adsorbate-free AlN(11-20), neutral Y atom on Al's site, lateral cell size 1.07 nm²; RPBE//r2SCAN+rVV10 (remark: r2SCAN+rVV10 missed its lab check); segregation energy from the fifth atomic layer to the top atomic layer (negative if favourable): -2.52 eV; segregation energy from the fifth atomic layer to the second atomic layer (negative if favourable): -0.39 eV; segregation energy from the fifth atomic layer to the third atomic layer (negative if favourable): -0.21 eV; segregation energy from the fifth atomic layer to the fourth atomic layer (negative if favourable): 0.02 eV
clean (11-20)-oriented GaN surface, neutral Si atom on Ga's site, lateral cell area of 1.14 nm²; RPBE//r2SCAN+rVV10 (remark: r2SCAN+rVV10 missed its lab check; the reference has a trapped carrier, so it depends on that one's depth); segregation energy from the fifth atomic layer to the top atomic layer (negative if favourable): -0.40 eV; segregation energy from the fifth atomic layer to the second atomic layer (negative if favourable): -0.59 eV; relative energy of the impurity in the third vs. the fifth atomic layer (negative if the third is more stable): -0.35 eV; segregation energy from the fifth atomic layer to the fourth atomic layer (negative if favourable): -0.15 eV
hydrogen-terminated 4H-SiC(11-20) surface, neutral B atom on Si's site, lateral cell area of 1.07 nm²; HSE06-D3(BJ)//r2SCAN+rVV10 (remark: r2SCAN+rVV10 missed its lab check; its electronic state is in doubt; may include the trapping of the dopant's carrier); segregation energy from the fifth atomic layer to the top atomic layer (negative if favourable): -1.02 eV; relative energy of the impurity in the third vs. the fifth atomic layer (negative if the third is more stable): -0.02 eV; segregation energy from the fifth atomic layer to the fourth atomic layer (negative if favourable): -0.01 eV; segregation energy from the fifth atomic layer to the top atomic layer, with that site's H gone to the gas as ½ H2 (negative if favourable): -2.54 eV